ScIn$_{3}$S$_{6}$ (P2$_{1}$/m) was studied in r²SCAN, where its electron mass (along [10−1]) equals 0.70 m_e, its electron mass (along b) equals 1.5 m_e and its electron mass (at 2° from [101]) equals 3.0 m_e.
Within r2SCAN+rVV10, In$_{5}$As$_{3}$S$_{3}$ (Pmm2) is found to have an electron mass (along a) of 0.091 m_e, an electron mass (along c) of 0.13 m_e and an electron mass (along b) of 0.14 m_e.